DFT results

| Compound | Space group | System | Functional | Remark | Result |
|---|---|---|---|---|---|
| Ti5GeSi2 | Ama2 | neutral interstitial Si, 32-atom simulation cell | DFT (LDA) | - | DOS near EF (about ±0.4 eV) 0.715 states/eV per atom |
| Ti8CN3 | P-4m2 | S atom occupying a N lattice site (site 1 of 2), 1 out of 6 | DFT-PBEsol | - | energy of substitution 2.39 eV |
| BaPd2Al5 | Immm | (010) surface, 11.0 Å film | DFT-PBEsol | - | DOS near EF (about ±0.2 eV) 0.519 states/eV per atom |
| Mg2Cu3Zn | P6_3/mmc | neutral antisite Zn on the Mg sublattice, 36-atom simulation cell | SG4 | - | DOS near EF (about ±0.4 eV) 0.345 states/eV per atom |
| Ti5WCo4 | P4/mmm | (110) surface, 8.5 Å film | DFT-HSE06 | - | WF 4.33 eV |
| Y5HfP6(010) slab | C2/m | 11.7 Å thick film | DFT-HSE06 | - | computed bandgap 0.00 eV |
| KCaAs(100) slab | P4/nmm | 12.7 Å thick film | DFT-HSE06 | - | computed minimum vertical band gap 1.596 eV |
| Pd4Ni5(100) slab | I4/mmm | 7.8 Å thick film | DFT-r2SCAN | - | DOS near EF (about ±0.2 eV) 0.824 states/eV per atom; electron spin polarization in an energy window around EF -66.11 %; maximum spin magnetic moment on a single atom 1.030 μ_B |
| ordered MgZn0.25Cd0.75LaIn | P-43m | - | PET-MAD-S 1.6 (machine-learned potential) | - | isotropic aggregate VS 1.589 km s⁻¹; ΘD (elastic) 182.0 K |
| CaFAt | P4/nmm | sheet, 1 layer | HSE06+D3 | - | mean nearest-neighbour distance 2.709 Å; height difference Δz between the highest and lowest atoms 6.069 Å; unit cell dimension a 4.046 Å |
| Au2CuIn2Sn | P-4m2 | - | DFT-HSE06 | - | DOS near EF (about ±0.4 eV) 0.313 states/eV per atom |
| SrPd2As4 | I4/mmm | - | DFT-r2SCAN | - | DOS near EF (about ±0.4 eV) 0.310 states/eV per atom; Voigt–Reuss–Hill shear modulus 16.81 GPa; Hill-averaged Young's modulus 47.02 GPa; stiffness matrix element C11 125.2 GPa; stiffness matrix element C12 46.34 GPa; stiffness matrix element C13 59.60 GPa |
| LaRh3Ga2 | P6/mmm | - | DFT-PBEsol | - | DOS near EF (about ±0.4 eV) 0.511 states/eV per atom |
| LiMgBN2(100) slab | I-4m2 | 15.1 Å thick film | HSEsol | - | computed bandgap 3.64 eV |
| ScIn3Bi2O4 | Amm2 | - | MACE-MPA-0 (machine-learned potential) | doubtful: the cell and its end members may not have kept one structure | enthalpy of mixing ΔH_mix from the I4/mmm end members Sc2BiO2 and In2BiO2 24.72 meV per atom |
| Pt5Sn2 | P4/mmm | Ni atom occupying a Pt lattice site (12-fold site), 1 out of 20 | DFT-PBEsol | - | energy of substitution 0.06 eV |
| InGaS3 | P6_1 | Ru atom occupying an In lattice site, 1 out of 6 | DFT-HSE06 | doubtful: it includes the strain energy of another functional's geometry | energy of substitution 1.79 eV |
| 1T-hafnium ditelluride | - | Sn atom occupying a Hf lattice site, 1 out of 9 | rVV10 | - | DOS near EF (about ±0.4 eV) 0.313 states/eV per atom |
| MgZrN2(110) slab | I4_1/amd | 7.9 Å thick film | DFT-r2SCAN | - | VBM depth below vacuum 3.79 eV |
| CrB-type yttrium monosilicide(001) slab | - | 5.7 Å thick film | DFT-HSE06 | - | WF 3.09 eV |
| Mg3Ag12Al | P4/mmm | neutral Ag vacancy (site 4 of 5), 32-atom cell, from the pure elements | r²SCAN+SOC | doubtful: it includes the strain energy of another functional's geometry | formation energy E_f 0.79 eV |
| Zr7As4 | P-1 | neutral interstitial As, 44-atom simulation cell | DFT-HSE06 | doubtful: the average over energy may be far from the value at the Fermi level itself, and can even change the other way | DOS near EF (about ±0.4 eV) 0.460 states/eV per atom |
| Ti2V2C3 | C2/m | - | DFT-HSE06 | - | DOS near EF (about ±0.2 eV) 0.284 states/eV per atom |
| HfZr3CN3 | P4mm | W atom occupying a Zr lattice site (next to 6 N), 1 out of 12 | OFR2 | doubtful: it includes the strain energy of another functional's geometry | energy of substitution 4.01 eV |
| iridium | I4/mmm | substitutional Nb impurity, 1 out of 36 | DFT-HSE06 | - | DOS near EF (about ±0.4 eV) 0.682 states/eV per atom |
| BaRh2Sb | R-3m | (10-10) surface, 5.2 Å film | r²SCAN+rVV10 | - | computed bandgap 0.00 eV |
| Ti2RhN | R-3m | C atom occupying a N lattice site, 1 out of 7 | DFT-HSE06 | - | energy of substitution 1.52 eV |
| ScHf3Te8 | C2/m | neutral Sc interstitial, 24-atom cell | MS-PBEl | - | DOS near EF (about ±0.4 eV) 0.257 states/eV per atom |
| TaW3SSe7 | Cm | - | GFN1-xTB (tight binding) | - | DOS near EF (about ±0.4 eV) 0.350 states/eV per atom |
| Hg2SnSiAs4 | I-4 | (100) surface, 15.0 Å film | DFT-HSE06 | - | VBM depth below vacuum 4.97 eV |
| NbPt2 | Immm | Ag substituting for Nb, 1 in 9 | optB88-vdW | - | DOS near EF (about ±0.4 eV) 0.621 states/eV per atom |
| IrAg2Zn5 | C2/m | Pt atom occupying an Ir lattice site, 1 out of 4 | N12 | - | DOS near EF (about ±0.4 eV) 0.293 states/eV per atom |